Calculated properties

crystal; case; functional; remark; energy referenced to the polar Pca21 film [meV per formula unit]
Hf0.5Zr0.5O2:Ba (Pca2₁, 6.25% cation-site substitution, 3.12% of O sites vacant for charge balance); in-plane lattice fixed to the polar phase's (001) plane at +2% biaxial strain, most stable orientation of this phase, one Hf15Zr15Ba2O62 special quasirandom structure; r2SCAN; not checked against measurements; -17.5
Ti-doped monoclinic ZrO2 (P21/c) with 12.5% of cation sites substituted; in-plane lattice fixed to the polar phase's (001) plane at -2% biaxial strain, most stable orientation of this phase, one Zr28Ti4O64 special quasirandom structure; LDA; not checked against measurements; -37.4
ZrO2:Be (Pca2₁, 3.12% cation-site substitution, 1.56% of O sites vacant for charge balance); in-plane lattice fixed to the polar phase's (001) plane at -2% biaxial strain, most stable orientation of this phase, one Zr31BeO63 special quasirandom structure; LDA; not checked against measurements; -23.8
La:ZrO2 in the antipolar Pbca phase, 6.25 cation% La, with compensating V_O on 1.56% of O sites; in-plane lattice fixed to the polar phase's (111) plane at -2% biaxial strain, most stable orientation of this phase, one Zr30La2O63 special quasirandom structure; r2SCAN; not checked against measurements; 0.9
t-HfO2:Ca (P42/nmc) with 6.25% Ca on the cation sublattice and 3.12% charge-compensating V_O on the O sublattice; in-plane lattice fixed to the polar phase's (111) plane at 0% biaxial strain, most stable orientation of this phase, one Hf30Ca2O62 special quasirandom structure; PBEsol; "the same calculation in r2SCAN+rVV10 missed its lab check; the tetragonal cell is distorted, and is tetragonal only on average"; -10.9
Hf0.5Zr0.5O2:Sc (Pca2₁, 12.5% cation-site substitution, 3.12% of O sites vacant for charge balance); in-plane lattice fixed to the polar phase's (001) plane at +2% biaxial strain, most stable orientation of this phase, one Hf14Zr14Sc4O62 special quasirandom structure; r2SCAN+rVV10; not checked against measurements; -14.7
ZrO2 in the tetragonal P42/nmc phase; pinned to the (101) surface mesh of the polar phase at -3% biaxial strain, own lowest-energy film orientation; LDA; the same calculation in r2SCAN+rVV10 missed its lab check; -0.2
ZrO2:Y (Pca2₁, 12.5% cation-site substitution, 3.12% of O sites vacant for charge balance); in-plane lattice fixed to the polar phase's (001) plane at -2% biaxial strain, most stable orientation of this phase, one Zr28Y4O62 special quasirandom structure; r2SCAN; "not checked against measurements; a more distorted form of the stress-free polar phase is lower"; -23.8
Sn:Hf0.5Zr0.5O2 in the antipolar Pbca phase, 6.25 cation% Sn; in-plane lattice fixed to the polar phase's (001) plane at 0% biaxial strain, most stable orientation of this phase, one Hf15Zr15Sn2O64 special quasirandom structure; r2SCAN; not checked against measurements; -8.5
polar orthorhombic Hf0.5Zr0.5O2 (space group 29) with a cation-site Ce fraction of 12.5%; in-plane lattice fixed to the polar phase's (111) plane at 0% biaxial strain, most stable orientation of this phase, one Hf14Zr14Ce4O64 special quasirandom structure; LDA; not checked against measurements; 0.0
Lu:ZrO2 in the antipolar Pbca phase, 6.25 cation% Lu, with compensating V_O on 1.56% of O sites; in-plane lattice fixed to the polar phase's (001) plane at -2% biaxial strain, most stable orientation of this phase, one Zr30Lu2O63 special quasirandom structure; r2SCAN; not checked against measurements; -36.0
orthorhombic Pca2₁ Hf0.5Zr0.5O2; in-plane lattice fixed to the polar phase's (101) plane at 0% biaxial strain, most stable orientation of this phase, one Hf16Zr16O64 special quasirandom structure; HSE06 on r2SCAN+rVV10 geometries; not checked against measurements; 0.0
Ce:ZrO2 in the antipolar Pbca phase, 12.5 cation% Ce; in-plane lattice fixed to the polar phase's (001) plane at +2% biaxial strain, most stable orientation of this phase, one Zr28Ce4O64 special quasirandom structure; PBEsol; not checked against measurements; -7.3
t-HfO2:Mg (P42/nmc) with 6.25% Mg on the cation sublattice and 3.12% charge-compensating V_O on the O sublattice; in-plane lattice fixed to the polar phase's (111) plane at +2% biaxial strain, most stable orientation of this phase, one Hf30Mg2O62 special quasirandom structure; HSE06 on r2SCAN+rVV10 geometries; "the same calculation in r2SCAN+rVV10 missed its lab check; the tetragonal cell is distorted, and is tetragonal only on average"; 2.9
barium-doped Hf0.5Zr0.5O2, monoclinic P21/c polymorph, 3.12% cation-site substitution, 1.56% of O sites vacant as compensation; in-plane lattice fixed to the polar phase's (001) plane at 0% biaxial strain, most stable orientation of this phase, one Zr16Hf15BaO63 special quasirandom structure; r2SCAN; not checked against measurements; -32.2
polar o-Hf0.5Zr0.5O2 co-doped on the cation sublattice with Al (6.25%) and Ta (6.25%); in-plane lattice fixed to the polar phase's (001) plane at 0% biaxial strain, most stable orientation of this phase, one Hf14Zr14Al2Ta2O64 special quasirandom structure; r2SCAN; not checked against measurements; 0.0
In:HfO2 in the antipolar Pbca phase, 6.25 cation% In, with compensating V_O on 1.56% of O sites; in-plane lattice fixed to the polar phase's (001) plane at 0% biaxial strain, most stable orientation of this phase, one Hf30In2O63 special quasirandom structure; HSE06 on r2SCAN+rVV10 geometries; not checked against measurements; -8.7
HfO2 in the tetragonal P42/nmc phase with 6.25% lanthanum and 6.25% niobium substitution on the cation sublattice; in-plane lattice fixed to the polar phase's (001) plane at -2% biaxial strain, most stable orientation of this phase, one Hf28La2Nb2O64 special quasirandom structure; PBEsol; "the same calculation in r2SCAN+rVV10 missed its lab check; the tetragonal cell is distorted, and is tetragonal only on average"; 14.8
t-ZrO2:Zn (P42/nmc) with 3.12% Zn on the cation sublattice and 1.56% charge-compensating V_O on the O sublattice; in-plane lattice fixed to the polar phase's (111) plane at +2% biaxial strain, most stable orientation of this phase, one Zr31ZnO63 special quasirandom structure; r2SCAN+rVV10; "this method missed its lab check; the tetragonal cell is distorted, and is tetragonal only on average"; 0.2
Nd:HfO2 in the antipolar Pbca phase, 6.25 cation% Nd, with compensating V_O on 1.56% of O sites; in-plane lattice fixed to the polar phase's (001) plane at 0% biaxial strain, most stable orientation of this phase, one Hf30Nd2O63 special quasirandom structure; PBEsol; not checked against measurements; -10.9
indium-doped ZrO2, monoclinic P21/c polymorph, 6.25% cation-site substitution, 1.56% of O sites vacant as compensation; in-plane lattice fixed to the polar phase's (001) plane at -2% biaxial strain, most stable orientation of this phase, one Zr30In2O63 special quasirandom structure; r2SCAN; not checked against measurements; -39.4
HfO2:Y (Pca2₁, 6.25% cation-site substitution, 1.56% of O sites vacant for charge balance); in-plane lattice fixed to the polar phase's (001) plane at +2% biaxial strain, most stable orientation of this phase, one Hf30Y2O63 special quasirandom structure; r2SCAN+rVV10; not checked against measurements; -15.8
Nd:ZrO2 in the antipolar Pbca phase, 6.25 cation% Nd, with compensating V_O on 1.56% of O sites; in-plane lattice fixed to the polar phase's (001) plane at -2% biaxial strain, most stable orientation of this phase, one Zr30Nd2O63 special quasirandom structure; r2SCAN; not checked against measurements; -30.9
Gd:HfO2 in the antipolar Pbca phase, 6.25 cation% Gd, with compensating V_O on 1.56% of O sites; in-plane lattice fixed to the polar phase's (001) plane at -2% biaxial strain, most stable orientation of this phase, one Hf30Gd2O63 special quasirandom structure; PBEsol; not checked against measurements; -37.9